[r²SCAN] Cs₂Ni(PO₄)(OH) (P2₁/m, #11): net spin moment = 0.00 μ_B/atom